Computed values

1. VZrC (P2$_{1}$/m), constrained to the NbVC lattice: DFT-r2SCAN ⟨d$_{NN}$⟩ 2.074 Å, ⟨d$_{NN}$⟩ (Zr site, 3-fold coordination) 2.226 Å
2. Al$_{2}$BP$_{2}$As (I-4m2), +2% strain along [100], no Poisson relaxation: DFT-r2SCAN ⟨d$_{NN}$⟩ 2.248 Å, shortest P nearest-neighbour distance 2.123 Å, d$_{max}$ from P to its first coordination shell 2.357 Å
3. GaAgTe$_{2}$ (I-42d), (110) in-plane biaxial strain of +3%, no out-of-plane cell relaxation: DFT-HSE06 ⟨d$_{NN}$⟩ 2.722 Å, shortest Te nearest-neighbour distance 2.680 Å, d$_{max}$ from Te to its first coordination shell 2.880 Å
4. GaIn$_{2}$As$_{2}$Sb (P3m1), +1.6% strain along [0001], no Poisson relaxation: DFT-r2SCAN ⟨d$_{NN}$⟩ 2.608 Å, shortest Ga nearest-neighbour distance 2.482 Å, d$_{max}$ from Ga to its first coordination shell 2.602 Å
5. Ga$_{2}$AsBi (R3m), constrained to the Ga$_{2}$AsSb lattice: DFT-r2SCAN ⟨d$_{NN}$⟩ 2.491 Å, ⟨d$_{NN}$⟩ (Bi site, 4-fold coordination) 2.637 Å
6. CrCu$_{2}$Br$_{6}$ (R-3), constrained to the Cu$_{2}$MoBr$_{6}$ lattice: rVV10 ⟨d$_{NN}$⟩ 2.402 Å, ⟨d$_{NN}$⟩ (Cr site, 6-fold coordination) 2.543 Å
7. ZnAsTe (Pmn2$_{1}$), constrained to the CoAsTe lattice: DFT-r2SCAN ⟨d$_{NN}$⟩ 2.374 Å, ⟨d$_{NN}$⟩ (Zn site, 6-fold coordination) 2.501 Å
8. Ga$_{2}$Al$_{2}$PBi$_{3}$ (R3m), constrained to the Ga$_{2}$Al$_{2}$PSb$_{3}$ lattice: DFT-r2SCAN ⟨d$_{NN}$⟩ 2.544 Å, ⟨d$_{NN}$⟩ (Bi site, 4-fold coordination) 2.645 Å
9. AuCaSi (P4/nmm), constrained to the CaRhSi lattice: DFT-r2SCAN ⟨d$_{NN}$⟩ 2.722 Å, ⟨d$_{NN}$⟩ (Au site, 4-fold coordination) 2.578 Å
10. InBaSr$_{2}$ (P4mm), constrained to the Sr$_{2}$BaAl lattice: DFT-r2SCAN ⟨d$_{NN}$⟩ 3.670 Å, ⟨d$_{NN}$⟩ (In site, 8-fold coordination) 3.538 Å
11. β-Sn (I41/amd), -3.6% uniaxial strain along [100], other dimensions held: DFT-r2SCAN ⟨d$_{NN}$⟩ 2.995 Å, shortest Sn nearest-neighbour distance 2.995 Å, d$_{max}$ from Sn to its first coordination shell 3.195 Å
12. NbZrSi$_{2}$As$_{2}$ (P4mm), constrained to the TiNbSi$_{2}$As$_{2}$ lattice: DFT-r2SCAN ⟨d$_{NN}$⟩ 2.596 Å, ⟨d$_{NN}$⟩ (Zr site, 9-fold coordination) 2.719 Å
13. InAsO$_{4}$ (Cmcm), constrained to the InVO$_{4}$ lattice: DFT-r2SCAN ⟨d$_{NN}$⟩ 1.767 Å, ⟨d$_{NN}$⟩ (As site, 4-fold coordination) 1.707 Å
14. Ge4Sn2S4TeSe (Cm), -1.5% biaxial strain in the (001) plane, other dimensions held: DFT-PBEsol ⟨d$_{NN}$⟩ 2.656 Å, shortest Ge nearest-neighbour distance 2.567 Å, d$_{max}$ from Ge to its first coordination shell 2.945 Å
15. ordered Mg$_{2}$In$_{0.5}$Ga$_{0.5}$AsN$_{4}$ (Pm), constrained to the Mg$_{4}$InGaSb$_{2}$N$_{8}$ lattice: DFT-r2SCAN ⟨d$_{NN}$⟩ 1.934 Å, ⟨d$_{NN}$⟩ (As site, 4-fold coordination) 1.842 Å
16. GeSb$_{2}$Te$_{4}$ (R3m), shear strain of +0.75% between the [1-100] and [0001] directions: r2SCAN+rVV10 ⟨d$_{NN}$⟩ 2.962 Å, shortest Ge nearest-neighbour distance 2.813 Å, d$_{max}$ from Ge to its first coordination shell 2.814 Å